First-principles data

* the reactant complex of the gas-phase ligand exchange NbHF4 + BH3 → NbH2F3 + BH2F, singlet: ωB97X-D3(BJ) Nb–F separation for the bond that undergoes scission in the reaction 1.85 angstrom, MBO of the Nb–F bond that breaks in the reaction 1.01, B–H separation for the bond that undergoes scission in the reaction 1.28 angstrom, MBO of the B–H bond that breaks in the reaction 0.57, Nb–H distance (bond formed in the reaction) 1.96 angstrom, Mayer bond order of the new Nb–H bond made by the reaction 0.37
* gas-phase ligand-exchange reaction Ta(CH₃)₃Cl₂ + SiH₃N(CH₃)₂ → Ta(N(CH₃)₂)(CH₃)₃Cl + SiH₃Cl: PW6B95-D3(BJ)//ωB97X-D3(BJ) (remark: not checked against measurements) ΔH_r(T = 298 K) 23.4 kJ mol⁻¹
* amorphous indium-zinc oxide (5:1 In:Zn), O atom (of a hydroxyl; neighbours In at 2.18 Å (which has 6 O), In at 2.19 Å (5 O), In at 2.32 Å (6 O); H at 0.983 Å; 0.98 Å from the defect) at interstitial H (charge +1; as a hydroxyl; nearest metals Zn at 2.3 Å, In at 2.4 Å, In at 2.4 Å, In at 2.6 Å and In at 3.7 Å): r²SCAN (remark: not checked against measurements; a learned potential made the glass; without the cell's charged background, about 0.2 eV higher per unit of positive charge; with the core hole its sign may differ) O 1s XPS binding energy shift (initial-state approximation) referenced to the mean of all O sites in the defect-free film 0.82 eV, initial-state contribution to the O 1s binding energy shift, referenced to the same atom with no defect present 1.56 eV
* Si,Ce-codoped polar orthorhombic Hf₀.₅Zr₀.₅O₂ (Pca2₁) with 3.12% Si and 3.12% Ce on the cation sites, stress-free, one quasi-random Hf15Zr15SiCeO64 cell, lowest unconstrained path found for polarization reversal in 32 formula units: HSE06 on r²SCAN+rVV10 geometries calculated energy gap (at the transition state) 4.1 eV
* fragmentation of adsorbed CH₂NCH into CH₂ and HCN adspecies on Al-terminated Ni₂Al₃(101̄1): rev-vdW-DF2 (remark: this method missed its lab check) E_TS − E_IS, with the adsorbed reactant as initial state 1.01 eV
* pristine (001) facet of C54-type TiSi₂, surface Si atom (bonded to 2 Si and 4 Ti, and to C of the adsorbate; 0.1 Å above the adsorbate-free surface's top heavy atom) beside intact adsorbed CF3, coverage 0.64 per nm²: r²SCAN on r²SCAN+rVV10 geometries (remark: the thin slab distorts; the surface is metastable, as it has a lower form) ground-state partial charge on Si from Bader analysis 0.06 e, Q_Bader of Si (final state, incl. core-hole charge) -0.56 e
* CH₃CH₂O adsorbed on the Ru(0001) surface with 2.5 preadsorbed acetylacetonate ligands per nm², 1.59 nm² cell, acac: acetylacetonate: rev-vdW-DF2 (remark: this method missed its lab check on clean surfaces; an adsorbed state may be short-lived) formation energy (gas-phase references: CH₄, H₂O, H₂) 1.02 eV
* substitutional Ti on the W site in amorphous W₆₄B₂₀N₁₆, mean over sites: r²SCAN (remark: not checked against measurements; a learned potential made the glass; sites were chosen for an easy hop of the host's atom) impurity–vacancy binding energy with a neighboring V_W (positive values mean attraction) 0.34 eV